r²SCAN predicts that Ta2MoWSi2C6 [Cm] (+2.4% (001) biaxial strain) has a density of states within about 0.4 eV of the Fermi level of 0.397 states/eV per atom, an energy relative to the unstrained cell of 16.02 meV/atom and a mean in-plane stress, positive in tension of 8.507 GPa.
LDA gives Zr2VAl3 [R-3m] (spins ferromagnetic) a density of states within about 0.4 eV of the Fermi level of 0.913 states/eV per atom and a largest spin moment on one atom of 0.000 μB.
GGA-PBEsol gives CoNi3Si8 [Cmmm] a density of states within about 0.4 eV of the Fermi level of 0.204 states/eV per atom.
GGA-PBEsol predicts that MgMoF6 [P-31c] (+1.6% biaxial strain in the (0001) plane) has a density of states within about 0.4 eV of the Fermi level of 0.514 states/eV per atom, a spin polarisation near the Fermi level of 100 %, a largest spin moment on one atom of 1.248 μB, an energy relative to the unstrained cell of 1.018 meV/atom and a mean in-plane stress, positive in tension of 0.644 GPa.